{"formula": "melt-quenched amorphous InGaZnO4 (quench rate 3 K/ps)", "case": "In atom (neighbours O at 2.10, 2.10, 2.21 and 2.21 Å; H at 1.85 Å; nearest metal Ga at 3.18 Å; 1.85 Å from the defect) at an O vacancy holding one H (charge +1; as H on metal; the missing O was bonded to 3 Ga; nearest metals Ga at 1.6 Å, Ga at 2.1 Å, Ga at 2.7 Å, Ga at 2.8 Å and In at 3.3 Å)", "xc": "LAK ΔSCF on r²SCAN geometries", "remark": "not checked against measurements; a learned potential made the glass; includes a lasting rearrangement of the glass; without the cell's charged background, about 0.2 eV higher per unit of positive charge", "core-electron binding energy shift ΔCEBE of In 3d from the In mean in the defect-free film [eV]": -0.16}
{"formula": "c-In2O3", "case": "complex formed by indium-site silicon and an indium vacancy (SiIn–VIn), charge -2, on the In site with 6 O at 2.18 Å and the In site with 6 O at 2.13 to 2.23 Å, atom: In with 6 O at 2.07 to 2.41 Å, 3.3 Å from the defect", "xc": "PBEsol ΔSCF on r²SCAN geometries", "remark": "such values missed their lab check, which had only other elements", "In 3d core-level shift relative to the same site in the perfect crystal [eV]": -0.69, "In 3d core-level binding energy shift relative to the average over In sites in the perfect crystal [eV]": -0.68}
{"formula": "amorphous phase of In-Ga-Zn-O with 5:1:6 cation stoichiometry", "case": "In atom (with a share of the trapped electrons; neighbours O at 2.09, 2.17, 2.19 and 2.38 Å; nearest metal In at 2.78 Å; 2.77 Å from the defect) at interstitial H (charge -1; as a hydroxyl; nearest metals Zn at 2.4 Å, In at 2.6 Å, In at 2.8 Å, In at 2.9 Å and In at 3.1 Å)", "xc": "LAK ΔSCF on r²SCAN geometries", "remark": "not checked against measurements; a learned potential made the glass; metals trap two of the electrons, and in HSE06 such forms are almost never as stable as charge +1; includes a lasting rearrangement of the glass; without the cell's charged background, about 0.2 eV higher per unit of positive charge", "core-electron binding energy shift ΔCEBE of In 3d from the In mean in the defect-free film [eV]": -0.14}
{"formula": "amorphous phase of In-Ga-Zn-O with 4:2:3 cation stoichiometry", "case": "In atom (with a share of the trapped electrons; neighbours O at 2.16, 2.18, 2.24, 2.25 and 2.28 Å; nearest metal In at 2.80 Å; 4.8 Å from the defect) at interstitial H (charge -1; as a hydroxyl; nearest metals In at 2.6 Å, In at 2.7 Å, In at 2.8 Å, In at 2.8 Å and Zn at 3.1 Å)", "xc": "HSE06 ΔSCF on r²SCAN geometries", "remark": "not checked against measurements; a learned potential made the glass; it may ionize in a larger cell; metals trap two of the electrons, and in HSE06 such forms are almost never as stable as charge +1; includes a lasting rearrangement of the glass; without the cell's charged background, about 0.2 eV higher per unit of positive charge", "core-electron binding energy shift ΔCEBE of In 3d from the In mean in the defect-free film [eV]": -0.47}